Within r²SCAN+rVV10, N_{Ge} (site 1 of 2) in ordered Ge0.375Si0.625 (space group I-42m) (1 in 12) is found to have a substitution energy of 1.5 eV.

Within HSE06, Bi_{Zr} in Zr2Hf3CN4 (space group I4/mmm) (1 in 10) is found to have a substitution energy of 7.7 eV.

Within LDA, Se_{Te} in NbAu3Te4 (space group P-43m) (1 in 16) (remark: doubtful: it includes the strain energy of another functional's geometry) is found to have a substitution energy of -0.3 eV.

Ca substituting for Mg in SrMg2Rh (space group Cmcm) (1 in 16) was studied in SG4 (remark: doubtful: it includes the strain energy of another functional's geometry), where its substitution energy equals 0.3 eV.

Zn substituting for Ag in AgCu6 (space group R-3) (1 in 4) was studied in HSE06, where its substitution energy equals -0.6 eV.

Within SevenNet-l3i5 (machine-learned potential), O substituting for C in TiNb4C4 (space group I4/m) (1 in 16) is found to have a substitution energy of -1.4 eV.

Within PBEsol, Sn_{Ge} (site 2 of 5) in Ge5Si2C9 (space group P1) (1 in 15) is found to have a substitution energy of 1.2 eV.

Within PET-OMat-S (machine-learned potential), Pb_{Sb} (7-fold site) in Ba5Sb4 (space group P21/c) (1 in 16) is found to have a substitution energy of 1.7 eV.

Within PBEsol, P substituting for O in La5Sn3O (space group P63/mcm) (1 in 4) is found to have a substitution energy of 2.8 eV.

Ge substituting for C (4-fold site) in CaC2-III (space group C2/m) (1 in 48) was studied in GAM (remark: doubtful: it includes the strain energy of another functional's geometry), where its substitution energy equals 2.5 eV.

Within HSE06, Sn_{Bi} in Y4GeBiSe2 (space group P2/m) (1 in 4) is found to have a substitution energy of 0.4 eV.

Within PBEsol, Al_{Zn} (site 2 of 2) in ordered Cd0.5Zn0.5O (space group P2) (1 in 6) is found to have a substitution energy of -3.8 eV.

Within LDA, Sn substituting for Al in CuAlSSe (space group I212121) (1 in 8) (remark: doubtful: it includes the strain energy of another functional's geometry) is found to have a substitution energy of 2.6 eV.

Within r2SCAN, N_{O} in NaO (sodium peroxide) (space group P63/mmc) (1 in 16) is found to have a substitution energy of 3.5 eV.

Within r²SCAN+rVV10, Ni substituting for Ge in rutile GeO2 (space group P42/mnm) (1 in 16) (remark: doubtful: it includes the strain energy of another functional's geometry) is found to have a substitution energy of 3.3 eV.

Within LDA, Zr_{Ti} in TiCl2 (titanium dichloride) (space group Fmm2) (1 in 12) (remark: doubtful: it includes the strain energy of another functional's geometry) is found to have a substitution energy of -0.3 eV.